Simulation summary

With r²SCAN, we obtain for GB diffusion of Mn in fcc Cu, Σ9 (114)[11̄0] symmetric tilt boundary (remark: this method missed its lab check) an activation energy including any defect formation (along [1-10]) of 1.57 eV and an activation energy including any defect formation (along [22-1]) of 1.80 eV.